Calculated properties

With rev-vdW-DF2, we obtain for HCl on unpassivated RuO2(110) (coverage 0.85 per nm², reacted: split into Cl (on Ru) and H (on O), 1 Cl-H bond opened) a shortest adsorbate–surface Cl–Ru distance of 2.34 Å. With rev-vdW-DF2, we obtain for BCl3 on clean Ru(0001) (0.99 intact molecules per nm²) (remark: at best metastable, as a reacted form is lower in r2SCAN+rVV10) a shortest adsorbate–surface Cl–Ru distance of 2.45 Å. With rev-vdW-DF2, we obtain for SiH2Cl2 adsorbed on bare RuAl(110) (coverage 1.00 per nm², intact) (remark: at best metastable, as a reacted form is lower in r2SCAN+rVV10) a shortest adsorbate–surface Cl–Ru distance of 2.61 Å.